a-InGaZnO₄ (low density, 5.24 g/cc), O atom (bonded to 2 In and 1 Zn; 3.25 Å from the defect) at interstitial H (charge -1; as H on metal; nearest metals In at 1.8 Å, In at 1.9 Å, Zn at 2.6 Å, Ga at 2.8 Å and In at 3.4 Å) by LAK on r2SCAN geometries (remark: such values missed their lab check; a learned potential made the glass; usually not the lowest form at this charge; includes a lasting rearrangement of the glass) -> oxygen-17 quadrupolar coupling C_Q 3.96 MHz
amorphous SiO₂ with 4.1 OH per 100 Å² of surface, reaction [C2H3O2]* + HfCp2Cl2 → Cl* + [C2H3O2]Hf(C5H5)2Cl (HfCp2Cl2 = dichlorobis(cyclopentadienyl)hafnium) at a full inhibitor layer of acetic acid (bound by AcOH + OH* → C2H3O2* + H2O; 3.4 per nm²), slab cell with a surface area of 1.45 nm² by rev-vdW-DF2//r2SCAN+rVV10 (remark: not checked against measurements; a spectator ligand has slipped on or left its metal; one patch of a glass that a learned potential made; the slab has a lower form) -> reaction energy from the separated reactants to the adsorbed products 0.24 eV